First-principles data

Task: estimate the WC result for TlGaSeTe (Amm2) (remark: doubtful: it includes the strain energy of another functional's geometry).
Answer: energy relative to the Fmmm ordering -0.288 meV/atom

Q: What does LDA give for ordered TiSi₀.₇₅Ge₀.₂₅ (Pmmm) (remark: doubtful: it includes the strain energy of another functional's geometry)?
A: The energy relative to the Fmmm ordering is -2.285 meV/atom.